crystal  system  theory  BE(Ta 4f7/2) relative to the Fermi edge with single-line experimental calibration [eV]  ΔEB(Ta 4f7/2) relative to the substrate line [eV]  Ta 4f7/2 initial-state shift vs. the substrate line [eV]  ΔBE_final(Ta 4f7/2) vs. substrate peak [eV]
bare Ta(110) surface  surface Ta atom (bonded to 10 Ta, and to O of the adsorbate; level with the adsorbate-free surface's top heavy atom; one of 2 alike) beside intact adsorbed HCOOH, surface concentration Γ = 0.81 nm⁻²  r2SCAN ΔSCF on r2SCAN+rVV10 geometries  22.24  0.68  0.80  -0.12